pristine p(2×2)-reconstructed Ge(100) with buckled dimers, surface Ge atom (bonded to 3 Ge, and to Cl of the adsorbate; 0.6 Å below the adsorbate-free surface's top heavy atom; one of 4 alike) beside intact adsorbed MoOCl4, θ = 0.78 nm⁻² by r2SCAN+rVV10 (remark: at best metastable, as a reacted form is lower) -> smallest bond length d(Ge–Ge) 2.46 angstrom, largest bonded Ge–Ge distance 2.58 angstrom, distance from surface Ge to the bonded Cl atom of the adsorbate 2.42 angstrom